Calculated properties

| formula | symmetry | case | method | ΔH_f [eV atom⁻¹] | experimental value |
|---|---|---|---|---|---|
| CN₂Ta₆ | P3̄1m | - | r2SCAN meta-GGA | -0.9 | - |
| BaSr3Cu2 | C2/m | - | r2SCAN+rVV10 | 0.0 | - |
| InCrSe3 | Cmc21 | - | r2SCAN+rVV10 | -0.7 | - |
| BeSe₄Zn₃ | I4̄2m | - | r2SCAN meta-GGA | -0.9 | - |
| scheelite-type O₄ScV | I4₁/a | - | r2SCAN meta-GGA | -3.1 | - |
| Hf0.625Nb0.375O2 | P21/c | random alloy | r2SCAN meta-GGA | -3.4 | - |
| Sc₀.₅Zr₀.₅Au₃ | Pmmn | substitutionally disordered alloy | r2SCAN meta-GGA | -0.6 | - |
| Ag₁.₅Cu₀.₅ZnSiS₄ | Pc | substitutionally disordered alloy | r2SCAN meta-GGA | -0.6 | - |
| Ta₀.₅Nb₀.₅Ge₂ | P6₂22 | substitutionally disordered alloy | r2SCAN meta-GGA | -0.3 | - |
| CaV₀.₇₅Zr₀.₂₅O₃ | Pnma | substitutionally disordered alloy | r2SCAN+U | -3.1 | - |
| Co0.733Ru0.267Ga | Pm-3m | random alloy | r2SCAN meta-GGA | -0.2 | - |
| InP₀.₇₅₆Sb₀.₂₄₄ | F4̄3m | substitutionally disordered alloy | r2SCAN+rVV10 | -0.3 | - |
| Cu2Hg0.25Co0.75SnS4 | I-42m | random alloy | r2SCAN meta-GGA | -0.4 | - |
| Ti₀.₉₅Zr₀.₀₅O₂ | Pbca | substitutionally disordered alloy | r2SCAN meta-GGA | -3.3 | - |
| high tridymite (O₂Si) | - | - | r2SCAN meta-GGA | -3.0 | O2Si (α-tridymite): formation enthalpy -909.06 kJ/mol, or -3.1406 eV/atom (298 K) |
| Tl2SrO2 | R-3m | - | r2SCAN+rVV10 | -1.7 | - |